First-principles data

Q: What does PBEsol on HSE06 bands+SOC give for ScAlN2 [P4/mmm] (-0.5% uniaxial strain along [110]) (remark: doubtful)?
A: The electron mobility (directional average, 300 K) is 421.3 cm²/(V s), the longitudinal electron mobility (parallel to stress, 300 K) is 632.4 cm²/(V s) and the average electron mobility perpendicular to the stress at room temperature is 315.7 cm²/(V s).

Task: estimate the PBEsol on HSE06 bands+SOC result for AlBP2 [R3m] (-0.5% biaxial strain in the (11-20) plane) (remark: doubtful).
Answer: electron mobility (directional average, 300 K) 487.9 cm²/(V s), mean electron mobility in the plane of strain at room temperature 501.2 cm²/(V s), 300 K hole mobility μ_p, avg. over crystal directions 337.6 cm²/(V s), mean mobility of holes parallel to the strained plane at room temperature 372.5 cm²/(V s) and μ_h (300 K, perpendicular to the strained plane) 267.8 cm²/(V s)

Task: estimate the PBEsol on HSE06 bands+SOC result for rhombohedral aluminum carbide (+1% biaxial strain in the (0001) plane).
Answer: electron mobility (directional average, 300 K) 171.7 cm²/(V s), mean electron mobility in the plane of strain at room temperature 228.0 cm²/(V s), out-of-plane electron mobility at room temperature under in-plane strain 59.03 cm²/(V s), 300 K hole mobility μ_p, avg. over crystal directions 22.07 cm²/(V s), mean mobility of holes parallel to the strained plane at room temperature 27.20 cm²/(V s) and μ_h (300 K, perpendicular to the strained plane) 11.82 cm²/(V s)

In the lab, unstrained AlAs (F-43m) shows an electron mobility of 280 cm²/(V s) (300 K, Hall mobility, highest experimental value) and a hole mobility of 105 cm²/(V s) (300 K).
Task: estimate the PBEsol on HSE06 bands+SOC result for zinc-blende AlAs [F-43m] (-1.6% biaxial strain in the (110) plane).
Answer: electron mobility (directional average, 300 K) 539.9 cm²/(V s), mean electron mobility in the plane of strain at room temperature 370.4 cm²/(V s), out-of-plane electron mobility at room temperature under in-plane strain 878.8 cm²/(V s), 300 K hole mobility μ_p, avg. over crystal directions 335.9 cm²/(V s), mean mobility of holes parallel to the strained plane at room temperature 447.9 cm²/(V s) and μ_h (300 K, perpendicular to the strained plane) 112.0 cm²/(V s)

As measured, unstrained ZnSe (F-43m) has a hole mobility of 28 cm²/(V s) (298 K). As measured, unstrained ZnSe (sphalerite, F-43m) has an electron mobility of 540 cm²/(V s) (298 K).
Q: What does PBEsol on HSE06 bands+SOC give for zinc blende ZnSe (+1.5% biaxial strain in the (001) plane)?
A: The electron mobility (directional average, 300 K) is 770.2 cm²/(V s), the mean electron mobility in the plane of strain at room temperature is 771.8 cm²/(V s), the out-of-plane electron mobility at room temperature under in-plane strain is 767.1 cm²/(V s), the 300 K hole mobility μ_p, avg. over crystal directions is 91.81 cm²/(V s), the mean mobility of holes parallel to the strained plane at room temperature is 77.86 cm²/(V s) and the μ_h (300 K, perpendicular to the strained plane) is 119.7 cm²/(V s).

Experimentally, unstrained CdS (sphalerite, F-43m) has an electron mobility of 20 cm²/(V s). Experimentally, unstrained CdS (wurtzite, P63mc) has a hole mobility of 50 cm²/(V s) (300 K).
Q: What does PBEsol on HSE06 bands+SOC give for zinc blende cadmium sulfide [#216] (-2.25% biaxial strain in the (111) plane)?
A: The electron mobility (directional average, 300 K) is 387.6 cm²/(V s), the mean electron mobility in the plane of strain at room temperature is 369.0 cm²/(V s), the out-of-plane electron mobility at room temperature under in-plane strain is 424.8 cm²/(V s), the 300 K hole mobility μ_p, avg. over crystal directions is 34.97 cm²/(V s), the mean mobility of holes parallel to the strained plane at room temperature is 42.04 cm²/(V s) and the μ_h (300 K, perpendicular to the strained plane) is 20.84 cm²/(V s).

Q: What does PBEsol on HSE06 bands+SOC give for NaInSe₂ [#166] (+2.4% biaxial strain in the (0001) plane)?
A: The electron mobility (directional average, 300 K) is 146.5 cm²/(V s), the mean electron mobility in the plane of strain at room temperature is 159.1 cm²/(V s) and the out-of-plane electron mobility at room temperature under in-plane strain is 121.3 cm²/(V s).

Q: What does PBEsol on HSE06 bands+SOC give for rock-salt CaSe [Fm-3m] (at 1.5 GPa)?
A: The electron mobility (directional average, 300 K) is 85.75 cm²/(V s) and the 300 K hole mobility μ_p, avg. over crystal directions is 52.03 cm²/(V s).

As measured, Mg2Si (Fm-3m) has an electron mobility of 405 cm²/(V s) (300 K).
Task: estimate the PBEsol on HSE06 bands+SOC result for antifluorite magnesium silicide.
Answer: electron mobility (directional average, 300 K) 522.6 cm²/(V s)

Q: What does PBEsol on HSE06 bands+SOC give for Zn₂SSe [#156] (-1% biaxial strain in the (0001) plane)?
A: The electron mobility (directional average, 300 K) is 515.4 cm²/(V s), the mean electron mobility in the plane of strain at room temperature is 505.0 cm²/(V s), the out-of-plane electron mobility at room temperature under in-plane strain is 536.1 cm²/(V s), the 300 K hole mobility μ_p, avg. over crystal directions is 83.87 cm²/(V s), the mean mobility of holes parallel to the strained plane at room temperature is 111.4 cm²/(V s) and the μ_h (300 K, perpendicular to the strained plane) is 28.72 cm²/(V s).

Q: What does PBEsol on HSE06 bands+SOC give for AlBN₂ [#156] (-1.5% uniaxial strain along [1-100])?
A: The electron mobility (directional average, 300 K) is 137.7 cm²/(V s), the longitudinal electron mobility (parallel to stress, 300 K) is 103.7 cm²/(V s) and the average electron mobility perpendicular to the stress at room temperature is 154.7 cm²/(V s).

Q: What does PBEsol on HSE06 bands+SOC give for MgZn₂O₃ [#156] (+1.5% uniaxial strain along [0001])?
A: The electron mobility (directional average, 300 K) is 211.3 cm²/(V s), the longitudinal electron mobility (parallel to stress, 300 K) is 223.5 cm²/(V s) and the average electron mobility perpendicular to the stress at room temperature is 205.2 cm²/(V s).

Task: estimate the PBEsol on HSE06 bands+SOC result for MgZnO₂ [#123] (+1.2% biaxial strain in the (001) plane) (remark: doubtful).
Answer: electron mobility (directional average, 300 K) 284.4 cm²/(V s), mean electron mobility in the plane of strain at room temperature 281.9 cm²/(V s) and out-of-plane electron mobility at room temperature under in-plane strain 289.3 cm²/(V s)

Task: estimate the PBEsol on HSE06 bands+SOC result for zinc-blende BeS [F-43m] (at 3 GPa).
Answer: electron mobility (directional average, 300 K) 678.7 cm²/(V s) and 300 K hole mobility μ_p, avg. over crystal directions 184.1 cm²/(V s)

Q: What does PBEsol on HSE06 bands+SOC give for AlH3 [R-3c] (at 5 GPa)?
A: The electron mobility (directional average, 300 K) is 524.0 cm²/(V s), the in-plane (basal) electron mobility at room temperature is 322.8 cm²/(V s), the c-axis electron mobility μ_n (300 K) is 926.5 cm²/(V s), the 300 K hole mobility μ_p, avg. over crystal directions is 63.04 cm²/(V s), the hole mobility perpendicular to the c axis at room temperature is 62.20 cm²/(V s) and the hole mobility parallel to c at room temperature is 64.73 cm²/(V s).

Q: What does PBEsol on HSE06 bands+SOC give for RbScS₂ [#166]?
A: The electron mobility (directional average, 300 K) is 36.62 cm²/(V s), the in-plane (basal) electron mobility at room temperature is 41.05 cm²/(V s) and the c-axis electron mobility μ_n (300 K) is 27.77 cm²/(V s).